Computed values

r²SCAN+rVV10 run on Mo(110), with half a layer of O in threefold hollows (2×1), reaction TiCl4 → TiCl3* + Cl* (dissociative adsorption), 1.12 nm² cell (remark: this method missed its lab check on barriers; a higher saddle may lie on the way; the saddle covers only a later part of the step) finished: E_act, measured from the start of the reaction coordinate = 0.02 eV, relative energy of the transition state (zero = separated reactants) = -2.09 eV, backward reaction barrier = 0.44 eV
hybrid DFT (HSE06) run on oxygen vacancy in amorphous indium–gallium–zinc oxide (In:Ga:Zn atomic ratio 2:1:2) (remark: a learned potential made the glass; not checked against measurements; the RPA puts such levels lower in energy) finished: SD over samples of the (+2/0) charge-transition level between the most stable sites of each charge = 0.13 eV